According to r²SCAN on HSE06 geometries, a tungsten-for-silicon substitution in 3C-silicon carbide (space group F-43m) (3C polytype, charge +1, spin 1/2, about D2d symmetry, nucleus: C with 3 Si at 1.89 to 1.91 Å and 1 W at 1.99 Å, 1.99 Å from the atom with the most spin, mean of 4 alike) (remark: in a test radical the isotropic part was over 25% off the all-electron value) has an isotropic ¹³C hyperfine coupling a of -11.2 MHz and an axial ¹³C hyperfine coupling b (A∥ = a + 2b) of 1.44 MHz.

At the DD-PBE0 on HSE06 geometries level, a substitutional manganese dopant in diamond (carbon) (charge 0, spin 1/2, about D2d symmetry, nucleus: C with 4 C at 1.53 to 1.55 Å, 3.92 Å from the atom with the most spin, mean of 8 alike) shows an isotropic ¹³C hyperfine coupling a of -1.51 MHz, an axial ¹³C hyperfine coupling b (A∥ = a + 2b) of -0.15 MHz and a net spin on the atom (in its Voronoi cell) of -0.002 electrons.